{"compound": "beta-Ga2O3", "space_group": "C2/m", "system": "arsenic interstitial, charge state +5", "method": "r²SCAN", "distance between As and its 2 nearest O neighbours [Å]": 1.83, "stretching force constant between arsenic and each of its 2 nearest oxygen atoms [eV/Å²]": 10.2, "As–O distance (3rd to 6th nearest O atoms) [Å]": 1.85, "spring constant for stretching between arsenic and the 3rd to 6th closest oxygen atoms [eV/Å²]": 7.3}